Simulation summary

When a Zn atom (neighbours O at 1.88, 1.91, 1.98 and 2.06 Å; nearest metal In at 2.92 Å; 2.21 Å from the defect) at interstitial H (charge +1; as a hydroxyl; nearest metals Zn at 2.2 Å, In at 2.5 Å, In at 2.6 Å, Ga at 2.6 Å and In at 2.7 Å) in amorphous InGaZnO4 is calculated with LAK on r²SCAN geometries (remark: such values missed their lab check; a learned potential made the glass), the QCC C_Q for Zn-67 is -26.3 MHz and the electric field gradient asymmetry parameter is 0.66.